Simulation summary

[ωB97M-V//r2SCAN+rVV10] a-SiO2 with an OH site density of 4.1 sites/nm², reaction [C4H12NSi]* + Ru(acac)2(CO)2 → [C4H12NSi]Ru(acac)2(CO)* + CO (Ru(acac)2(CO)2 = bis(acetylacetonato)dicarbonylruthenium) at a full inhibitor layer of bis(dimethylamino)dimethylsilane (bound by SiMe2(NMe2)2 + H* → SiC4H12N* + C2H7N; 2.1 per nm²), cell footprint 1.45 nm² (remark: not checked against measurements; one patch of a glass that a learned potential made; the slab has a lower form): transition-state energy (relative to the separated reactants) = 0.99 eV, activation barrier (from the adsorbed state) = 1.86 eV, reaction energy (from the separated reactants to the adsorbed products) = -0.31 eV, reaction energy (from the separated reactants to the separated products) = -0.11 eV